First-principles data

1. OH-terminated m-ZrO₂(1̄11) (4.5 bridging OH nm⁻²), C atom (in C3H9Si; bonded to 3 H and Si; one of 3 alike) of reacted SiMe3Cl (split into C3H9Si (on O) and Cl (on Zr)), θ = 0.75 nm⁻²: PBEsol ΔSCF on r2SCAN+rVV10 geometries (remark: its lab check passed, but had no case like this; other products may be lower) core-level C 1s binding energy (from the vacuum level of the adsorbate-free surface, calibrated to one measured line) 289.11 eV
2. p(2×2)-O/Ir(111) (0.25 ML, fcc hollow), C atom (bonded to H, 2 C and Co; one of 5 alike) of intact adsorbed CoCp(CO)2, θ = 0.98 nm⁻²: r2SCAN ΔSCF on r2SCAN+rVV10 geometries (remark: its lab check passed, but had no case like this; partly dissociated, with a bond stretched by over 18%; at best metastable, as a reacted form is lower; a bond of the surface opens) core-level C 1s binding energy (from the Fermi level, calibrated to one measured line) 283.99 eV
3. H/Si₀.₅Ge₀.₅(100)-(2×1) with two H per dimer, one on each atom, C atom (in C2H6Ga; bonded to 3 H and Ga; one of 2 alike) of reacted GaMe3 (split into C2H6Ga (on Ge) and CH3 (on Si)), θ = 0.82 nm⁻²: r2SCAN ΔSCF on r2SCAN+rVV10 geometries (remark: its lab check passed, but had no case like this; one random arrangement of the alloy; other products may be lower) core-level C 1s binding energy (from the vacuum level of the adsorbate-free surface, calibrated to one measured line) 288.66 eV
4. α-cristobalite SiO2(101) with 4.9 single silanols per nm², C atom (bonded to 3 H and O; one of 3 alike) of intact adsorbed Al(OMe)3, coverage 0.61 per nm²: PBEsol ΔSCF on r2SCAN+rVV10 geometries (remark: its lab check passed, but had no case like this) core-level C 1s binding energy (from the vacuum level of the adsorbate-free surface, calibrated to one measured line) 291.74 eV
5. fluorinated m-HfO₂(001) with 7.6 bridging F/nm², C atom (in C3H9Si; bonded to 3 H and Si; C-Si 1.86 Å; one of 2 alike) of reacted SiMe3Cl (split into C3H9Si (on O) and Cl (on Hf)), θ = 0.95 nm⁻²: r2SCAN ΔSCF on r2SCAN+rVV10 geometries (remark: its lab check passed, but had no case like this; one of several forms of this termination; the surface is metastable, as it has a lower form; other products may be lower) core-level C 1s binding energy (from the vacuum level of the adsorbate-free surface, calibrated to one measured line) 289.30 eV
6. gaseous tetrakis(tert-butoxo)tin (Sn(OtBu)4), C atom (bonded to 3 H and C; one of 12 alike), isolated, in vacuum: RPBE ΔSCF on r2SCAN+rVV10 geometries core-level C 1s binding energy (from the vacuum level, calibrated to one measured line) 290.02 eV, core-level C 1s binding-energy shift (relative to C bonded to 4 H in gaseous CH4) -0.82 eV
7. bare Ru(0001), C atom (bonded to H and 2 C; one of 2 alike) of intact adsorbed MgCp2, coverage 0.99 per nm²: r2SCAN ΔSCF on r2SCAN+rVV10 geometries (remark: its lab check passed, but had no case like this; partly dissociated, with a bond stretched by over 18%) core-level C 1s binding energy (from the Fermi level, calibrated to one measured line) 284.35 eV
8. clean Si-Co-Si trilayer-terminated CoSi₂(111), C atom (bonded to 3 H and O) of intact adsorbed MeOH, θ = 0.91 nm⁻²: r2SCAN ΔSCF on r2SCAN+rVV10 geometries (remark: its lab check passed, but had no case like this) core-level C 1s binding energy (from the Fermi level, calibrated to one measured line) 286.76 eV
9. bare W(110), C atom (in C10H9ClHf; bonded to 2 C and Hf, and to 2 W of the surface) of reacted HfCp2Cl2 (split into C10H9ClHf (on W), H (on W) and Cl (on W)), coverage 0.88 per nm²: r2SCAN ΔSCF on r2SCAN+rVV10 geometries (remark: its lab check passed, but had no case like this; other products may be lower) core-level C 1s binding energy (from the Fermi level, calibrated to one measured line) 284.23 eV
10. adsorbate-free Cu(111), C atom (bonded to 3 H and C; one of 3 alike) of intact adsorbed tBuCOOH, θ = 1.14 nm⁻²: RPBE ΔSCF on r2SCAN+rVV10 geometries (remark: its lab check passed, but had no case like this; the hole is probably overscreened in this small cell) core-level C 1s binding energy (from the Fermi level, calibrated to one measured line) 285.16 eV
11. bare RuAl (110) substrate, C atom (in CO; bonded to O, and to 2 Ru of the surface) of reacted W(CO)6 (split into C4O4W (on Al and Ru) and 2 × CO (on Ru)), θ = 1.00 nm⁻²: PBEsol ΔSCF on r2SCAN+rVV10 geometries (remark: its lab check passed, but had no case like this; other products may be lower) core-level C 1s binding energy (from the Fermi level, calibrated to one measured line) 285.83 eV
12. gaseous (3-dimethylaminopropyl)dimethylindium (InMe2(dmp)), C atom (bonded to 2 H and 2 C), isolated molecule: r2SCAN ΔSCF on r2SCAN+rVV10 geometries (remark: its lab check passed, but lacked some of these elements) core-level C 1s binding energy (from the vacuum level, calibrated to one measured line) 290.36 eV, core-level C 1s binding-energy shift (relative to C bonded to 4 H in gaseous CH4) -0.48 eV, initial-state part of the C 1s shift (relative to C bonded to 4 H in gaseous CH4) 0.58 eV, final-state (screening) part of the C 1s shift (relative to C bonded to 4 H in gaseous CH4) -1.06 eV
13. adsorbate-free Rh(111), C atom (bonded to 3 H and O) of intact adsorbed SiMe3(OMe), θ = 1.01 nm⁻²: PBEsol ΔSCF on r2SCAN+rVV10 geometries (remark: its lab check passed, but had no case like this) core-level C 1s binding energy (from the Fermi level, calibrated to one measured line) 285.76 eV
14. pristine (001) facet of C54-type TiSi₂, C atom (in C2H6AlCl; bonded to 3 H and Al, and to Ti of the surface; one of 2 alike) of reacted AlMe2Cl (inserted into a surface bond), θ = 0.64 nm⁻²: r2SCAN ΔSCF on r2SCAN+rVV10 geometries (remark: its lab check passed, but had no case like this; the thin slab distorts; the surface is metastable, as it has a lower form; other products may be lower) core-level C 1s binding energy (from the Fermi level, calibrated to one measured line) 284.01 eV
15. bare Mo(110), C atom (in C8H13Pt; bonded to 3 H and Pt, and to 2 Mo of the surface) of the adsorbed product of the step Pt(MeCp)Me3 → Pt(MeCp)Me2* + Me*, coverage 0.89 per nm²: PBEsol ΔSCF on r2SCAN+rVV10 geometries (remark: its lab check passed, but had no case like this; the product may have lower forms) core-level C 1s binding energy (from the Fermi level, calibrated to one measured line) 284.01 eV
16. a-Si₃N₄ with 4.3 NH₂ sites and 4.3 NH sites per nm² of surface, C atom (bonded to 3 H and C; one of 2 alike) of intact adsorbed AlMe2(OiPr), θ = 0.86 nm⁻²: PBEsol ΔSCF on r2SCAN+rVV10 geometries (remark: its lab check passed, but had no case like this; one small patch, and a learned potential made the glass; the surface is metastable, as it has a lower form) core-level C 1s binding energy (from the vacuum level of the adsorbate-free surface, calibrated to one measured line) 288.43 eV
17. bare InP (110) substrate, C atom (bonded to O and 2 C; one of 2 alike) of intact adsorbed acetylacetone (enol), θ = 0.68 nm⁻²: r2SCAN ΔSCF on r2SCAN+rVV10 geometries (remark: its lab check passed, but had no case like this; less sure, as electrons probably drifted into a level that the hole pulls down) core-level C 1s binding energy (from the vacuum level of the adsorbate-free surface, calibrated to one measured line) 291.89 eV
18. hydroxylated α-Al2O3(0001), with 15.3 bridging OH per nm², C atom (in C8H8O2Ru; bonded to H, 2 C and Ru; C-C 1.41 to 1.45 Å, C-Ru 2.19 Å; one of 2 alike) of the adsorbed product of the step Ru(chd)(CO)3 → Ru(chd)(CO)2* + CO (chd = 1,3-cyclohexadiene), coverage 0.73 per nm²: r2SCAN ΔSCF on r2SCAN+rVV10 geometries (remark: its lab check passed, but had no case like this; the product may have lower forms) core-level C 1s binding energy (from the vacuum level of the adsorbate-free surface, calibrated to one measured line) 289.29 eV
19. clean, distorted cubic TaN(100) surface, C atom (in C4F2; bonded to 2 C, and to Ta of the surface) of reacted hexafluorobutadiene (split into C4F2 (on N and Ta) and 4 × F (on Ta)), θ = 0.65 nm⁻²: PBEsol ΔSCF on r2SCAN+rVV10 geometries (remark: its lab check passed, but had no case like this; the thin slab distorts; the surface is metastable, as it has a lower form; the slab is probably too thin, so it may be 0.4 eV off; other products may be lower) core-level C 1s binding energy (from the Fermi level, calibrated to one measured line) 283.30 eV
20. bare NiAl (110) substrate, C atom (in CH3Cl2Si; bonded to 3 H and Si) of reacted SiMeCl3 (split into CH3Cl2Si (on Ni) and Cl (on Al and Ni)), θ = 1.08 nm⁻²: PBEsol ΔSCF on r2SCAN+rVV10 geometries (remark: its lab check passed, but had no case like this; other products may be lower) core-level C 1s binding energy (from the Fermi level, calibrated to one measured line) 284.04 eV
21. bare AlN(10-10), C atom (bonded to 3 H and Ga, and to Al of the surface) of intact adsorbed GaMe3, coverage 1.08 per nm²: HSE06 ΔSCF on r2SCAN+rVV10 geometries (remark: its lab check passed, but had no case like this; partly dissociated, with a bond stretched by over 18%; at best metastable, as a reacted form is lower) core-level C 1s binding energy (from the vacuum level of the adsorbate-free surface, calibrated to one measured line) 288.62 eV
22. bare MgO (100) substrate, C atom (bonded to 2 C and N) of intact adsorbed aniline, θ = 0.71 nm⁻²: r2SCAN ΔSCF on r2SCAN+rVV10 geometries core-level C 1s binding energy (from the vacuum level of the adsorbate-free surface, calibrated to one measured line) 291.02 eV
23. bare Si(100) in the p(2×2) buckled-dimer reconstruction, C atom (bonded to 3 H and Si; one of 2 alike) of intact adsorbed SiMe2Cl2, θ = 0.85 nm⁻²: HSE06 ΔSCF on r2SCAN+rVV10 geometries (remark: its lab check passed, but had no case like this; at best metastable, as a reacted form is lower) core-level C 1s binding energy (from the vacuum level of the adsorbate-free surface, calibrated to one measured line) 289.89 eV